First-principles data

| Compound | Space group | Functional | Remark | ΔE_mix vs. Pmmm Pt4AgCu5 and Pmmm Pt4AgTi5 [meV atom⁻¹] |
|---|---|---|---|---|
| Pt4AgTi4Cu | Pmm2 | BLYP | doubtful: it includes the strain energy of another functional's geometry | -45.34 |